Calculated properties

r2SCAN gives tetragonal Ni<sub>9</sub>GeAs<sub>2</sub> (space group P4/mmm) an unscreened plasma energy of the conduction electrons of 3.16 eV, a minimum unscreened plasma energy over polarizations of 2.73 eV, a lowest bulk plasmon energy of 18.54 eV, a plasmonic figure of merit −ε′/ε″ at 633 nm of 0.59, a total solar absorptance of an opaque surface of 37 % and a VLT (10 nm film) of 22 %.
r2SCAN gives hexagonal HoRh<sub>6</sub>Ge<sub>4</sub> (space group P-6m2) an unscreened plasma energy of the conduction electrons of 3.15 eV, a minimum unscreened plasma energy over polarizations of 2.97 eV, a lowest bulk plasmon energy of 20.01 eV, a total solar absorptance of an opaque surface of 45 %, a VLT (10 nm film) of 24 % and a width of the energy range where the principal components of Re ε differ in sign of 0.00 eV.
r2SCAN gives Sc3Ge5 (space group Fdd2) an unscreened plasma energy of the conduction electrons of 2.86 eV, a minimum unscreened plasma energy over polarizations of 2.15 eV, a lowest bulk plasmon energy of 16.61 eV, a total solar absorptance of an opaque surface of 42 %, a VLT (10 nm film) of 19 % and a width of the energy range where the principal components of Re ε differ in sign of 0.00 eV.
r2SCAN predicts that orthorhombic Ba<sub>3</sub>Ag<sub>4</sub>Sn<sub>4</sub> (space group Immm) has an unscreened plasma energy of the conduction electrons of 3.33 eV, a minimum unscreened plasma energy over polarizations of 2.83 eV, a lowest bulk plasmon energy of 10.21 eV, a plasmonic figure of merit −ε′/ε″ at 633 nm of 0.12, a total solar absorptance of an opaque surface of 51 % and a VLT (10 nm film) of 44 %.
r²SCAN+rVV10 gives Y10C3Bi4 (space group I4/mmm) an unscreened plasma energy of the conduction electrons of 3.24 eV, a minimum unscreened plasma energy over polarizations of 1.80 eV, a lowest bulk plasmon energy of 14.77 eV, a total solar absorptance of an opaque surface of 53 %, a VLT (10 nm film) of 53 % and a width of the energy range where the principal components of Re ε differ in sign of 0.00 eV.
r2SCAN gives Au8Zn3Al2 (space group Cmmm) an unscreened plasma energy of the conduction electrons of 6.79 eV, a minimum unscreened plasma energy over polarizations of 6.21 eV, a plasmonic figure of merit −ε′/ε″ at 633 nm of 1.3, a total solar absorptance of an opaque surface of 22 %, a VLT (10 nm film) of 26 % and a width of the energy range where the principal components of Re ε differ in sign of 0.00 eV.
r2SCAN gives tetragonal La<sub>2</sub>Pt<sub>4</sub>AgSn<sub>3</sub> (space group P-4m2) an unscreened plasma energy of the conduction electrons of 4.06 eV, a minimum unscreened plasma energy over polarizations of 2.80 eV, a lowest bulk plasmon energy of 11.59 eV, a total solar absorptance of an opaque surface of 44 %, a VLT (10 nm film) of 33 % and a width of the energy range where the principal components of Re ε differ in sign of 0.00 eV.
r2SCAN predicts that Ca6Al2Bi (space group Immm) has an unscreened plasma energy of the conduction electrons of 1.92 eV, a minimum unscreened plasma energy over polarizations of 1.47 eV, a lowest bulk plasmon energy of 10.67 eV, a plasmonic figure of merit −ε′/ε″ at 633 nm of 0.06, a total solar absorptance of an opaque surface of 46 % and a VLT (10 nm film) of 34 %.
r2SCAN gives Zr3Al3Si2 (space group P-62m) an unscreened plasma energy of the conduction electrons of 2.24 eV, a minimum unscreened plasma energy over polarizations of 1.61 eV, a lowest bulk plasmon energy of 17.09 eV, a total solar absorptance of an opaque surface of 45 %, a VLT (10 nm film) of 21 % and a width of the energy range where the principal components of Re ε differ in sign of 0.00 eV.
r2SCAN gives tetragonal Sr<sub>2</sub>Mg<sub>4</sub>AgAu<sub>3</sub> (space group P-4m2) an unscreened plasma energy of the conduction electrons of 4.91 eV, a minimum unscreened plasma energy over polarizations of 4.11 eV, a lowest bulk plasmon energy of 4.17 eV, a width of the transparency window above the plasmon of 0.00 eV, a plasmonic figure of merit −ε′/ε″ at 633 nm of 1.4 and a total solar absorptance of an opaque surface of 22 %.
r2SCAN predicts that orthorhombic YCoAl<sub>4</sub> (space group Cmcm) has an unscreened plasma energy of the conduction electrons of 4.23 eV, a minimum unscreened plasma energy over polarizations of 2.55 eV, a lowest bulk plasmon energy of 15.78 eV, a total solar absorptance of an opaque surface of 41 %, a VLT (10 nm film) of 20 % and a width of the energy range where the principal components of Re ε differ in sign of 0.00 eV.
r2SCAN predicts that LaAg8In3 (space group P3m1) has an unscreened plasma energy of the conduction electrons of 3.48 eV, a lowest bulk plasmon energy of 9.61 eV, a plasmonic figure of merit −ε′/ε″ at 633 nm of 1.0, a total solar absorptance of an opaque surface of 25 %, a VLT (10 nm film) of 24 % and a width of the energy range where the principal components of Re ε differ in sign of 0.00 eV.
r2SCAN predicts that rhombohedral Nb<sub>3</sub>V<sub>3</sub>Sb<sub>2</sub> (space group R32) has an unscreened plasma energy of the conduction electrons of 1.86 eV, a lowest bulk plasmon energy of 20.03 eV, a plasmonic figure of merit −ε′/ε″ at 633 nm of 0.00, a total solar absorptance of an opaque surface of 39 %, a VLT (10 nm film) of 16 % and a width of the energy range where the principal components of Re ε differ in sign of 0.00 eV.
r2SCAN gives tetragonal Ti<sub>4</sub>WIr<sub>3</sub> (space group P4/mmm) an unscreened plasma energy of the conduction electrons of 4.19 eV, a minimum unscreened plasma energy over polarizations of 2.21 eV, a lowest bulk plasmon energy of 13.16 eV, a total solar absorptance of an opaque surface of 40 %, a VLT (10 nm film) of 19 % and a width of the energy range where the principal components of Re ε differ in sign of 0.00 eV.
r2SCAN predicts that trigonal LaSc<sub>2</sub> (space group P-3m1) has an unscreened plasma energy of the conduction electrons of 2.67 eV, a minimum unscreened plasma energy over polarizations of 1.95 eV, a lowest bulk plasmon energy of 11.63 eV, a plasmonic figure of merit −ε′/ε″ at 633 nm of 0.50, a total solar absorptance of an opaque surface of 34 % and a VLT (10 nm film) of 23 %.
r2SCAN predicts that tetragonal YRhBC (space group P4/nmm) has an unscreened plasma energy of the conduction electrons of 4.88 eV, a minimum unscreened plasma energy over polarizations of 3.55 eV, a lowest bulk plasmon energy of 13.14 eV, a plasmonic figure of merit −ε′/ε″ at 633 nm of 0.07, a total solar absorptance of an opaque surface of 44 % and a VLT (10 nm film) of 33 %.
r2SCAN gives hexagonal K<sub>3</sub>Nb<sub>8</sub>O<sub>21</sub> (space group P6<sub>3</sub>/mcm) an unscreened plasma energy of the conduction electrons of 1.47 eV, a minimum unscreened plasma energy over polarizations of 1.32 eV, a lowest bulk plasmon energy of 0.79 eV, a width of the transparency window above the plasmon of 2.97 eV, a total solar absorptance of an opaque surface of 85 % and a VLT (10 nm film) of 92 %.
r2SCAN predicts that cubic YMgPdPt (space group F-43m) has an unscreened plasma energy of the conduction electrons of 6.06 eV, a lowest bulk plasmon energy of 11.63 eV, a plasmonic figure of merit −ε′/ε″ at 633 nm of 1.1, a total solar absorptance of an opaque surface of 28 %, a VLT (10 nm film) of 47 % and an avg. Im ε<sub>inter</sub> for λ from 800 to 2500 nm of 36.
r2SCAN predicts that orthorhombic La<sub>2</sub>Mg<sub>4</sub>RuPd (space group Amm2) has an unscreened plasma energy of the conduction electrons of 2.89 eV, a minimum unscreened plasma energy over polarizations of 2.00 eV, a lowest bulk plasmon energy of 10.94 eV, a plasmonic figure of merit −ε′/ε″ at 633 nm of 0.19, a total solar absorptance of an opaque surface of 40 % and a VLT (10 nm film) of 27 %.
r2SCAN gives orthorhombic VFe<sub>4</sub>Ni<sub>3</sub> (space group Immm) an unscreened plasma energy of the conduction electrons of 4.15 eV, a minimum unscreened plasma energy over polarizations of 3.08 eV, a lowest bulk plasmon energy of 12.97 eV, a plasmonic figure of merit −ε′/ε″ at 633 nm of 0.12, a total solar absorptance of an opaque surface of 36 % and a VLT (10 nm film) of 13 %.
r2SCAN gives orthorhombic HfZr<sub>2</sub> (space group Pnma) an unscreened plasma energy of the conduction electrons of 3.81 eV, a minimum unscreened plasma energy over polarizations of 3.53 eV, a lowest bulk plasmon energy of 9.61 eV, a plasmonic figure of merit −ε′/ε″ at 633 nm of 0.02, a total solar absorptance of an opaque surface of 39 % and a VLT (10 nm film) of 16 %.
r2SCAN gives AuPd4Mg2Te (space group R-3m) an unscreened plasma energy of the conduction electrons of 4.56 eV, a minimum unscreened plasma energy over polarizations of 3.77 eV, a lowest bulk plasmon energy of 13.75 eV, a plasmonic figure of merit −ε′/ε″ at 633 nm of 0.09, a total solar absorptance of an opaque surface of 42 % and a VLT (10 nm film) of 33 %.
r2SCAN predicts that tetragonal Zr<sub>5</sub>Ru<sub>4</sub>Pd (space group P4/mmm) has an unscreened plasma energy of the conduction electrons of 4.14 eV, a minimum unscreened plasma energy over polarizations of 3.95 eV, a lowest bulk plasmon energy of 11.68 eV, a total solar absorptance of an opaque surface of 43 %, a VLT (10 nm film) of 25 % and a width of the energy range where the principal components of Re ε differ in sign of 0.00 eV.
r2SCAN gives tetragonal Pd<sub>9</sub>Ga<sub>2</sub>Sn (space group P4/mmm) an unscreened plasma energy of the conduction electrons of 4.26 eV, a minimum unscreened plasma energy over polarizations of 4.14 eV, a plasmonic figure of merit −ε′/ε″ at 633 nm of 0.18, a total solar absorptance of an opaque surface of 38 %, a VLT (10 nm film) of 15 % and a width of the energy range where the principal components of Re ε differ in sign of 0.00 eV.